Computed values

formula  method  remark  D(0 K) [eV]
gas-phase F-loss channel [FeF<sub>2</sub>(CO)<sub>2</sub>]⁺ → [FeF(CO)<sub>2</sub>]⁺ + F  ωB97M-V//ωB97X-D3(BJ)  not checked against measurements; a ground state's spin is unsure  2.92